PtGe3P2 (No. 1)
functional: DFT-r2SCAN
formation enthalpy: -0.32 eV atom⁻¹

Ca2CdO3 (No. 71)
functional: DFT-r2SCAN
formation enthalpy: -2.58 eV atom⁻¹

BaBiAlS4 (No. 11)
functional: r2SCAN+rVV10
formation enthalpy: -1.35 eV atom⁻¹

Y4Bi2AsS (No. 10)
functional: r2SCAN+rVV10
formation enthalpy: -1.56 eV atom⁻¹

CaNpF6 (Fm-3m)
functional: r2SCAN+U
formation enthalpy: -4.03 eV atom⁻¹

ScWIr6 (No. 123)
functional: DFT-r2SCAN
formation enthalpy: -0.58 eV atom⁻¹

SrPd3Zn2 (P6/mmm)
functional: DFT-r2SCAN
formation enthalpy: -0.68 eV atom⁻¹

K3Pu2O5F2 (No. 2)
functional: r2SCAN+U
formation enthalpy: -2.96 eV atom⁻¹

Mg3Ir2ZnSi2 (No. 156)
functional: DFT-r2SCAN
formation enthalpy: -0.61 eV atom⁻¹

Ta2VTe6 (No. 12)
functional: r2SCAN+rVV10
formation enthalpy: -0.43 eV atom⁻¹

RaCrF4 (No. 140)
functional: r2SCAN+U
formation enthalpy: -3.40 eV atom⁻¹

La2YMg2 (No. 65)
functional: DFT-r2SCAN
formation enthalpy: -0.03 eV atom⁻¹